r²SCAN+rVV10 predicts that NiBi2 [Pnma] has a magnetic moment of 0.00 μB per atom.
a study of an altermagnet's splitting in HSE06 (with r²SCAN+U's k-mesh correction) predicts that Fe1 O2 Pb1 [Imma, No. 74] (remark: from a coarse k-mesh) has a mean altermagnetic splitting in HSE06 of 0.080 eV.
r²SCAN+rVV10 predicts that S6 Sc1 Tl1 Zr1 [C2/m, No. 12] has a volume of 21.9 Å³ per atom.
r²SCAN+rVV10 gives Cs4 O5 Sb2 [Cm, No. 8] a magnetic moment of 0.00 μB per atom.